Crystal	Case	Theory	Remark	K_VRH [GPa]	Shear modulus G (VRH) [GPa]
HfO2 in the monoclinic P21/c phase, anion-codoped with N (1.56% of anion sites) and H (1.56% of anion sites)	σ = 0, Hf32O62NH supercell	r2SCAN+rVV10	not checked against measurements	203	104
ZrO2:(Si,Ti) in the polar Pca2₁ phase, on 3.12% and 3.12% of cation sites respectively	unstressed, disorder represented by a single Zr30SiTiO64 quasirandom cell	GGA-PBEsol	not checked against measurements; the polar phase is strongly distorted	195	79
tetragonal (P42/nmc) ZrO2:Y,H with Y at a cation-site fraction of 3.12% and H at an anion-site fraction of 1.56%	unstressed, disorder represented by a single Zr31YO63H quasirandom cell	r2SCAN+rVV10	not checked against measurements	191	77
tetragonal (P42/nmc) HfO2 with Ca on 3.12% of the cation sites and Mo on 3.12% of the cation sites	stress-free, one quasi-random Hf30CaMoO64 cell	r2SCAN+rVV10	not checked against measurements	164	41
gadolinium–silicon co-doped tetragonal Hf0.5Zr0.5O2 (P42/nmc), on 6.25% and 3.12% of cation sites respectively, with 1.56% of O sites vacant as compensation	unstressed, disorder represented by a single Zr15Hf14Gd2SiO63 quasirandom cell	r2SCAN+rVV10	not checked against measurements	198	64
polar o-Hf0.5Zr0.5O2 co-doped with cation-site Al (6.25%) and anion-site H (3.12%)	unstressed, disorder represented by a single Hf15Zr15Al2O62H2 quasirandom cell	HSE	not checked against measurements	201	100
ZrO2 in the tetragonal P42/nmc phase with 6.25% strontium and 12.5% tantalum substitution on the cation sublattice	unstressed, disorder represented by a single Zr26Ta4Sr2O64 quasirandom cell	r2SCAN+rVV10	not checked against measurements; the tetragonal cell is distorted, and is tetragonal only on average; the atoms moved further after the cell was relaxed, which leaves some stress	125	44
Hf0.5Zr0.5O2:Ho (Pca2₁, 12.5% cation-site substitution, 3.12% of O sites vacant for charge balance)	unstressed, disorder represented by a single Hf14Zr14Ho4O62 quasirandom cell	r2SCAN+rVV10	not checked against measurements	211	91
monoclinic (P21/c) Hf0.5Zr0.5O2 with La on 3.12% of the cation sites and P on 3.12% of the cation sites	stress-free, one quasi-random Hf15Zr15LaPO64 cell	r2SCAN+rVV10	not checked against measurements	162	82
Hf0.5Zr0.5O2:(Y,P) in the polar Pca2₁ phase, on 3.12% and 3.12% of cation sites respectively	unstressed, disorder represented by a single Hf15Zr15YPO64 quasirandom cell	r2SCAN+rVV10	not checked against measurements	205	102